DFT results

* 4H-SiC (space group P63mc), N on C's site, on the 2b site with 4 Si neighbours at a mean 1.88 Å: r2SCAN with HSE06 band edges + a hydrogenic model with r2SCAN's band mass (remark: the host's gap may be too narrow; this method missed its lab check) (0/1+) donor level above the valence band 3.09 eV, (0/1+) donor level below the conduction band 0.05 eV [observed: SiC (4H, P63mc): defect level below the conduction band 50 meV (for N, donor, hexagonal site), defect level below the conduction band 50 meV (for N, donor)]
* 2H-molybdenum disulfide (space group P63/mmc, hexagonal), Zn interstitial (Zn_i): DD-RSH-CAM (remark: a lower state may be missing; this method missed its lab check) (1+/2+) double donor level above the valence band 0.58 eV, (1+/2+) double donor level below the conduction band 0.89 eV, (0/1+) donor level above the valence band 0.89 eV, (0/1+) donor level below the conduction band 0.58 eV
* Cl replacing one S atom in an isolated Janus WSSe monolayer of 2H type: r2SCAN+rVV10 with spin–orbit coupling (remark: such values missed their lab check) (0/1+) donor level above the valence band 1.05 eV, (0/1+) donor level below the conduction band 0.53 eV, defect level ε(+1/0) with respect to the vacuum level -4.38 eV, (1−/0) acceptor level above the valence band 1.82 eV, (1−/0) acceptor level below the conduction band -0.25 eV, defect level ε(0/-1) with respect to the vacuum level -3.60 eV
* an adatom of Hf on free-standing monolayer 2H-WS2: rev-vdW-DF2 (remark: the same atoms are lower as another defect; such values missed their lab check) (0/1+) donor level above the valence band 1.07 eV, (0/1+) donor level below the conduction band 0.79 eV, defect level ε(+1/0) with respect to the vacuum level -4.86 eV, (1−/0) acceptor level above the valence band 1.93 eV, (1−/0) acceptor level below the conduction band -0.06 eV, defect level ε(0/-1) with respect to the vacuum level -4.00 eV
* β-silicon nitride, vacancy–Si complex (V_N–Si_N), on N bonded to 3 Si at 1.73 Å on average and N bonded to 3 Si at 1.74 Å on average, magnetization 1 μB per cell at charge +1 and 0 μB per cell at charge 0, not the lowest-energy form at charge +1: HSE06 (0/1+) donor level above the valence band 1.45 eV, (0/1+) donor level below the conduction band 4.32 eV
* beta-Ga2O3 (space group C2/m), interstitial C, net spin 1 μB at charge +3 and 0 μB at charge +2, in a metastable form at charge +3: HSE06 (remark: one charge is never the lowest (negative U)) (2+/3+) triple donor level above the valence band 0.91 eV, (2+/3+) triple donor level below the conduction band 3.30 eV
* an extra In atom in amorphous silicon oxycarbide with 9% C and no H, mean over cells' lowest sites: r2SCAN+rVV10 on r2SCAN geometries (remark: not checked against measurements; the glass is a bond-switching model; a charge between them is left out, as it didn't stay on the guest; inside a band) (1+/3+) transition level above the valence band -0.19 eV
* magnesium aluminate spinel (space group Fd-3m, cubic), B replacing Al (B_Al): r2SCAN with HSE06 band edges (remark: the host's gap may be too narrow; the carriers probably lie mostly on the host's atoms) (2−/0) transition level above the valence band 6.88 eV, (2−/0) transition level below the conduction band 0.30 eV
* IGZO (InGaZnO4) (space group P2/m, monoclinic), Ga vacancy (V_Ga), cations ordered, energetically most favourable configuration at each charge: DD-r2SCAN (remark: a doubtful state; not checked against measurements) (3−/0) transition level above the valence band 2.15 eV, pressure coefficient of the (0/-3) charge transition level with respect to the valence band edge 0 meV/GPa, shift per unit pressure of the (0/-3) trap depth measured from the conduction band edge, EC − ET 23 meV/GPa
* zinc telluride (ZnTe) (space group F-43m, cubic), N replacing Te (N_Te): DD-RSH-CAM + a hydrogenic model with r2SCAN's band mass (remark: spin-orbit coupling matters here, and is left out; this method missed its lab check) (1−/0) acceptor level above the valence band 0.07 eV, (1−/0) acceptor level below the conduction band 2.73 eV
* alpha-quartz silica, H–Hf complex (H_i–Hf_Si), total spin moment of 1 μB in the 0 charge state and 0 μB in the -1 charge state, with a metastable structure in the -1 charge state: HSE06 (remark: one charge is never the lowest (negative U)) (1−/0) acceptor level above the valence band 4.42 eV, (1−/0) acceptor level below the conduction band 3.40 eV
* galena (PbS) (space group Fm-3m), interstitial Ta: DD-RSH-CAM + a hydrogenic model with r2SCAN's band mass (remark: a lower state may be missing; spin-orbit coupling matters here, and is left out; less sure for a partly filled d or f shell; this method missed its lab check) (3+/4+) transition level above the valence band 0.57 eV, (3+/4+) transition level below the conduction band 0.02 eV, (2+/3+) triple donor level above the valence band 0.59 eV, (2+/3+) triple donor level below the conduction band 0.00 eV, (1+/2+) double donor level above the valence band 0.59 eV, (1+/2+) double donor level below the conduction band 0.00 eV